Computed values

We ran rSCAN on phosphorus at the sulfur position (PS) (1-fold site) in a sheet of As₂SSe₂ (with 25% phosphorus) (remark: doubtful) and found that its electron work function is 5.13 eV. We ran DFT (r2SCAN) on a (1 0 1)-oriented surface of tetragonal YB₂C₂ (P4/mbm, #127) (film 10.2 angstroms in thickness) and found that its electron work function is 3.43 eV. We ran DFT-PBE on a (11-20)-oriented surface of trigonal MnFe₂Co (P3m1, #156) (film 6.1 angstroms in thickness) (remark: doubtful) and found that its electron work function is 4.29 eV. When a (0 0 1)-oriented surface of rutile vanadium(IV) oxide (P4₂/mnm, #136) (film 4.3 angstroms in thickness) is calculated with DFT-PBE, the electron work function is 4.94 eV. As measured, VO2 (P21/c) has a work function of 4.81 eV. When a (0 0 1)-oriented surface of epsilon-Au₃In (film 10.3 angstroms in thickness) is calculated with DFT-PBEsol, the electron work function is 4.67 eV. We ran PBE+D3(BJ) on a 2D form of rhombohedral ReSTe (R3m, #160) (2 monolayers) (remark: doubtful) and found that its electron work function is 4.56 eV. We ran DFT-PBE on a (1 0 0)-oriented surface of orthorhombic ZrTiSi₂ (Pmn2₁, #31) (film 5.6 angstroms in thickness) and found that its electron work function is 3.90 eV. We ran DFT-PBE on a (0 0 1)-oriented surface of monoclinic TaAsP (P2/m, #10) (film 20.0 angstroms in thickness) and found that its electron work function is 3.81 eV.